Task: estimate the r2SCAN+rVV10 with HSE06 band edges result for Ta substituting for Mo in 2H-molybdenum(IV) selenide (in the growth limit that most favours this defect) (remark: The perfect crystal gains by a distortion that a defect or a carrier set off in another calculation, so it is probably unstable at 0 K, and these numbers are for the undistorted form).
Answer: defect formation energy ΔH$_D$,q (q = 0, E$_F$ = E$_V$) 0.40 eV and defect formation energy ΔH$_D$,q (q = -1, E$_F$ = E$_V$) 0.49 eV